Calculated properties

[PBEsol] AlBiO4 [No. 154]: volume = 15.3 Å³ per atom
[LAK] ZnAl2GeO6 [P-6m2], at 1.5 GPa: density of states within about 0.2 eV of the Fermi energy = 0.070 states/eV per atom
[LAK] RuIr2Co3 [No. 156] (remark: doubtful: it includes the strain energy of another functional's geometry): ΔH_f = 0.06 eV per atom
[WC] BaPd2P2 [No. 123], on the lattice of BaPd2As2: theoretical E_g = 0.00 eV
[PBE] HfV2O6 [C222]: volume = 20.7 Å³ per atom
[HSE06@PBE] In2O3 [No. 160]: theoretical direct band gap = 2.163 eV [experiment: In2O3 (cubic, Ia-3): band gap 2.8 eV (direct)]
[LAK] Ba2ZrSnO6 [No. 123]: volume = 14.8 Å³ per atom
[PBEsol] ordered W0.375Mo0.625N [No. 6] (remark: doubtful: it includes the strain energy of another functional's geometry): ΔH_f = -0.56 eV per atom
[rev-vdW-DF2] FeNiP2S6 [C2]: volume = 18.4 Å³ per atom
[PBE] Ag3BrI2 [No. 164]: elastic modulus C33 = 46.77 GPa, elastic modulus C44 = 9.88 GPa, isotropic Poisson ratio (VRH) = 0.378, longitudinal sound velocity v_l (polycrystalline) = 2.729 km/s, polycrystalline transverse sound velocity = 1.209 km/s, Θ_D (elastic) = 134.0 K
[TPSS] Hf2CN [No. 47]: density of states within about 0.4 eV of the Fermi energy = 0.220 states/eV per atom
[PBE] PbZnSeTe [No. 160]: crystal density = 6.711 g/cm^3, mean nearest-neighbour (NN) spacing = 2.780 Å, a-axis lattice constant = 4.291 Å, mean distance between the zinc site and the 6 closest atoms = 3.000 Å
[optB88-vdW] VReS4 [No. 164], +1.5% biaxial strain in the (0001) plane: theoretical E_g = 0.00 eV
[PBE0] rock-salt KBr [No. 225]: theoretical E_g = 6.28 eV [experiment: band gap 7.4 eV (rock salt, mostly low-temperature values)]
[PBEsol] KAgBr2 [No. 164], on the lattice of KAgCl2: CBM effective mass = 0.27 m₀
[PBE] ordered Hf0.5Zr0.5O2 [No. 50], +2% biaxial strain in the (100) plane: volume = 11.8 Å³ per atom
[PBE] CaMoTe2Cl [I-4m2]: density of states within about 0.2 eV of the Fermi energy = 0.786 states/eV per atom
[PET-OMAD-S (machine-learned potential)] Cu2ZnO4 [I41/a], +1% biaxial strain in the (110) plane: volume = 10.2 Å³ per atom
[PBE0] ordered Sn0.25Si0.75C [No. 156], +1.5% biaxial strain in the (0001) plane: theoretical direct band gap = 4.397 eV
[r2SCAN] Cu4PdNiSn2 [No. 25], -2% biaxial strain in the (001) plane: volume = 13.9 Å³ per atom
[PBEsol] TiOHCl [No. 25], +1.6% biaxial strain in the (001) plane: a-axis lattice constant = 3.012 Å, lattice constant b = 3.035 Å, unit-cell edge length c = 5.374 Å, crystal density = 3.391 g/cm^3, mean nearest-neighbour (NN) spacing = 1.647 Å, shortest H–neighbor distance in the first coordination shell = 0.995 Å
[LAK] ordered PbS0.875Se0.125 [No. 10]: theoretical direct band gap = 1.042 eV
[PBEsol] W3Ag [Cmmm]: volume = 15.9 Å³ per atom
[TPSS] NaLaTi2O6 [No. 123]: theoretical direct band gap = 2.433 eV